surface reaction CCHC(C)CHCHCC_ads → CCHCHC(C)CHC_ads + C_ads over Ru(0001)
functional: r²SCAN+rVV10//rev-vdW-DF2
remark: the same calculation in rev-vdW-DF2 missed its lab check
forward barrier Ea,fwd, referenced to the adsorbed reactant: 1.07 eV

fluorinated α-Al2O3(0001), with 15.3 F per nm², reaction Al* + 3 F* + 3 Sn(acac)2(g) → Al vacancy + Al(acac)3(g) + 3 SnF(acac)(g) at a top Al atom (originally bonded to 3 O and 3 F), 1.37 nm² cell
functional: r²SCAN+rVV10
remark: this method missed its lab check on which materials etch
overall energy of reaction per atom etched: 2.96 eV

the aqueous half-reaction [Co(C6H5O7)(H2O)3] + e⁻ ⇌ [Co(C6H5O7)(H2O)3]⁻, ligand, in any protonation state: citrate
functional: PBE0-D3(BJ)/SMD//B3LYP-D4 with no outer waters and a literature proton hydration energy
remark: the same calculation in ωB97M-V/SMD missed its lab check; the method's mean absolute error on like measurements is 0.38 V
E⁰ vs. standard hydrogen electrode: 1.38 V

Mo(NH₃)Br₄* → Mo(NH₃)Br₃* + Br* on the Mo/N-terminated β-Mo₂N(001) surface
functional: RPBE//rev-vdW-DF2
remark: further bonds break past the saddle
forward barrier Ea,fwd, referenced to the adsorbed reactant: 0.24 eV

amorphous phase of In-Ga-Zn-O with 2:1:1 cation stoichiometry, O atom (bonded to 2 In and 1 Zn; 3.90 Å from the defect) at an O vacancy (charge 0; the missing O was bonded to 2 In, 1 Ga and 1 Zn; nearest metals Ga at 1.7 Å, In at 2.0 Å, In at 2.2 Å, Zn at 2.2 Å and Zn at 3.1 Å)
functional: r²SCAN
remark: not checked against measurements; a learned potential made the glass; it may ionize in a larger cell; with the core hole its sign may differ
O 1s XPS binding energy shift (initial-state approximation) referenced to the mean of all O sites in the defect-free film: -0.43 eV
initial-state O 1s core-level shift (CLS) from the same atom's binding energy in the pristine structure: -0.03 eV

the gas-phase dissociative ionization e⁻ + AlMe2(iPr) → AlMe2⁺ + iPr + 2 e⁻
functional: ωB97M-V//ωB97X-D3(BJ)
remark: not checked against measurements
thermochemical threshold at 0 K: 9.14 eV

hydroxylated HfO₂ (monoclinic) (1̄11), 2.3 terminal + 2.3 bridging OH/nm^2, reaction O-MoCl4* + H2O → O-MoCl3(OH)* + HCl (co-reactant's ligand exchange; following O-H* + MoCl5 → O-MoCl4* + HCl; the grafted Mo is bonded to two O of the surface), 1.31 nm² cell
functional: ωB97M-V//r²SCAN+rVV10
remark: r2SCAN+rVV10 missed its lab check on barriers; a higher saddle may lie on the way; the barrier may be largely the molecule's release from another site
activation barrier from the adsorbed state: 2.09 eV
ETS − E(separated reactants): 0.77 eV
reverse barrier height with respect to the products in their adsorbed state: 0.63 eV

gas-phase dissociative electron attachment e⁻ + BH3(SMe2) → BH2(SMe2) + H⁻
functional: ωB97M-V//ωB97X-D3(BJ)
remark: not checked against measurements
thermochemical threshold at 0 K: 3.29 eV

aqueous [ScF2(H2O)4]⁺, octahedral, singlet
functional: B3LYP-D4/C-PCM with no outer waters
Sc-F distance: 1.914 angstrom
r_min(Sc–O_water): 2.187 angstrom
maximum Sc–O distance to coordinated water: 2.240 angstrom

the gas-phase silylation Nb((CH3)3CN)(N(CH3)2)3 + Si2H6 → Nb((CH3)3CN)(N(CH3)2)2(SiH3) + SiH3N(CH3)2
functional: ωB97X-D3(BJ)
ΔS_rxn at 298 K and 1 bar: 46.1 J/(mol K)
zero-point vibrational energy contribution to the heat of reaction: 2.8 kJ/mol

bare (111)-oriented rhodium surface, Cl atom (in AlCl2; bonded to Al) of the adsorbed product of the step AlCl3 → AlCl2* + Cl*, coverage 1.01 per nm²
functional: r²SCAN ΔSCF on r²SCAN+rVV10 geometries
remark: its lab check passed, but had no case like this; the product may have lower forms
Fermi-referenced Cl 2p3/2 XPS binding energy calibrated to a single measured peak: 198.33 eV

TiO₂ (rutile), (100) film at +0.5% biaxial strain, space group Pnnm
functional: DD-PBE0 on r²SCAN+rVV10 geometries
remark: not checked against measurements
calculated energy gap: 2.99 eV

amorphous In-Ga-Zn oxide (In:Ga:Zn = 1:3:2), Ga atom (bonded to 4 O; 3.29 Å from the defect) at interstitial H (charge +1; as a hydroxyl; nearest metals Ga at 2.3 Å, Zn at 2.4 Å, Ga at 3.3 Å, Zn at 3.3 Å and Zn at 3.4 Å)
functional: r²SCAN
remark: not checked against measurements; a learned potential made the glass; without the cell's charged background, about 0.2 eV higher per unit of positive charge; with the core hole its sign may differ
Ga 1s XPS binding energy shift (initial-state approximation) referenced to the mean of all Ga sites in the defect-free film: 0.18 eV
initial-state Ga 1s core-level shift (CLS) from the same atom's binding energy in the pristine structure: 0.05 eV

decomposition of surface-bound CF₃C(O)₂CHC(O)CF₂O to surface-bound CF₃C(O)₂CHC(O)CFO and fluorine adatom on Cu(111)
functional: harmonic transition-state theory on r²SCAN+rVV10//rev-vdW-DF2
remark: the same calculation in rev-vdW-DF2 missed its lab check on barriers; the saddle is mainly another motion than the bond's breaking
decadic logarithm of the forward rate coefficient in s⁻¹ at 200 °C: 9.6
decadic logarithm of the forward rate coefficient in s⁻¹ at 300 °C: 10.1
decadic logarithm of the forward rate coefficient in s⁻¹ at 400 °C: 10.5
log10 of the reverse rate constant in s⁻¹ at 300 °C, per site at unit coverages: 3.3

3C-SiC [F4̄3m, cubic], Wᵢ center, in the growth that favours it most, with chemical potentials relative to the elements of -0.15 eV for W
functional: r²SCAN with HSE06 band edges
remark: a lower state may be missing; an unsure finite-size correction; not checked against measurements
defect formation energy at the valence band maximum (q = +4): 6.79 eV
defect formation energy at the valence band maximum (q = +3): 7.19 eV

one Cd atom on free-standing monolayer h-BN with a single B vacancy
functional: r²SCAN+rVV10
remark: not checked against measurements; leaving the opening costs more
energy barrier for passing through the monolayer from the landing site: 1.62 eV